First-principles data

Formula & System & Functional & Remark & Result \\
\hline
Nb(CH3)2Cl2 adsorbed on Si-terminated NbSi2(10-12) & - & optB88-vdW//rev-vdW-DF2 & the same calculation in rev-vdW-DF2 missed its lab check; the surface itself rearranges; some starts fell apart, so it may be short-lived & formation energy relative to Nb(s), CH$_{4}$(g), HCl(g) and H$_{2}$(g) -2.02 eV \\
Ta((CH3)3CN)(HN(CH3)2)(N(CH3)2)2(NH2) adsorbed on N-terminated ε-TaN(10-11) & - & r²SCAN+rVV10//rev-vdW-DF2 & the same calculation in rev-vdW-DF2 missed its lab check & formation energy relative to Ta(s), CH$_{4}$(g), NH$_{3}$(g) and H$_{2}$(g) 3.44 eV \\
Al(iPr-amd)(CH3) adsorbed on Al/Ni-terminated NiAl(110) & iPr-amd: N,N'-diisopropylacetamidinate & rev-vdW-DF2 & this method missed its lab check & formation energy relative to Al(s), CH$_{4}$(g), NH$_{3}$(g) and H$_{2}$(g) 4.67 eV \\
O_i in a-In-Ga-O (In:Ga = 1:2) & at a site where it rests at charge 0 as a peroxide ion, with O bonded to Ga at 2.00 Å, In at 2.27 Å, and O bonded to Ga at 1.91 Å, Ga at 2.02 Å, Fermi level at the conduction band minimum, against ½O2 & DD-PBE0 & a learned potential made the glass; not checked against measurements, and a related check on crystals missed; a single hole may be bound too weakly; one site in one model & ΔE$_{f}$ (charge -1) -0.26 eV \\
OC(O)CC(O)CFO adsorbate on Cu(111) & - & rev-vdW-DF2 & this method missed its lab check; some starts fell apart, so it may be short-lived & formation energy with H$_{2}$O(g), CH$_{4}$(g), HF(g) and H$_{2}$(g) as reference species 8.30 eV \\
O_i in a-In-Zn-O (In:Zn = 1:1) & site that forms a peroxide in charge state 0, with one O bonded to Zn at 2.12 Å and In at 2.19 Å and the other to In at 2.25, 2.34 and 2.55 Å, E$_{F}$ at the CBM, relative to ½O$_{2}$ & HSE06 & a learned potential made the glass; not checked against measurements, and a related check on crystals missed; one site in one model; includes a lasting rearrangement of the glass & ΔE$_{f}$ (charge -2) -0.09 eV \\
CH$_{3}$NCCH adsorbate on Ru(10$\bar{1}$1) & - & optB88-vdW//rev-vdW-DF2 & the same calculation in rev-vdW-DF2 missed its lab check & formation energy (gas-phase references: CH$_{4}$, NH$_{3}$, H$_{2}$) 2.09 eV \\
SiCl adsorbate on Mo(110) & - & r²SCAN+rVV10//rev-vdW-DF2 & the same calculation in rev-vdW-DF2 missed its lab check; some starts fell apart, so it may be short-lived & formation energy (gas-phase references: SiH$_{4}$, HCl, H$_{2}$) -2.59 eV \\
interstitial O$_{2}$ molecule in a-GaZnO with Ga:Zn = 1:2 & next to a cavity, relaxed structure at charge 0: triplet-state O$_{2}$, first O not metal-bound, second O bound to Zn at 2.48 Å, E$_{F}$ = E$_{C}$, O$_{2}$ gas reference & HSE06 & a learned potential made the glass; not checked against measurements, and a related check on crystals missed; without dispersion; one site in one model & ΔE$_{f}$ (charge -1) -0.40 eV \\
CHCO adsorbate on W(110) & - & r²SCAN+rVV10//rev-vdW-DF2 & the same calculation in rev-vdW-DF2 missed its lab check & formation energy (gas-phase references: CH$_{4}$, H$_{2}$O, H$_{2}$) 0.99 eV \\
F_i in amorphous Ga$_{2}$O$_{3}$ & fluoride site at q = -1, F–Ga bond lengths 2.00 and 2.14 Å, Fermi level at the CBM, referenced to ½F$_{2}$ & HISS & a learned potential made the glass; not checked against measurements; one site in one model & ΔE$_{f}$ (charge -1) -4.66 eV \\
CH$_{3}$CCCCH$_{2}$ adsorbed on the Al/Rh-terminated RhAl(110) surface & - & RPBE//rev-vdW-DF2 & the same calculation in rev-vdW-DF2 missed its lab check & reaction energy of formation from gaseous CH$_{4}$ and gaseous H$_{2}$ 7.27 eV \\
surface-bound Ti(C$_{2}$H$_{5}$)Cl$_{3}$ on aluminum-terminated Al$_{3}$Ti(110) & - & RPBE//rev-vdW-DF2 & the same calculation in rev-vdW-DF2 missed its lab check & formation energy relative to Ti(s), CH$_{4}$(g), HCl(g) and H$_{2}$(g) -2.72 eV \\
Ir(CH$_{2}$CHCH$_{2}$) adsorbate on Ir(111) & - & RPBE//rev-vdW-DF2 & the same calculation in rev-vdW-DF2 missed its lab check & ΔE$_{f}$ (vs. Ir(s), CH$_{4}$(g), H$_{2}$(g)) 3.53 eV \\
COOH adsorbed on the Al/Sc-terminated Al$_{3}$Sc(111) surface & - & optB88-vdW//rev-vdW-DF2 & the same calculation in rev-vdW-DF2 missed its lab check & formation energy (gas-phase references: H$_{2}$O, CH$_{4}$, H$_{2}$) 1.05 eV \\
one added water molecule (whole or as two hydroxyls) in amorphous In-Ga oxide (In:Ga = 1:5) & at a site beside a void where it rests at charge 0 as two hydroxyls, with O bonded to Ga at 1.88 Å, Ga at 1.90 Å, and O bonded to Ga at 1.96 Å, Ga at 2.10 Å, Fermi level at the conduction band minimum, against water vapour & HSE06 (relaxed in HSE06) & a learned potential made the glass; not checked against measurements, and a related check on crystals missed; without dispersion; one site in one model & ΔE$_{f}$ (charge 0) -0.92 eV \\